Simulation summary

| formula | symmetry | method | min. optical phonon freq. at Γ (imag. as negative) [1/cm] |
|---|---|---|---|
| O8 Pb3 Si1 | Cmmm, orthorhombic | PBEsol | 34.40 |
| Ti2SiGe | Pmmm | HSE06 | 96.47 |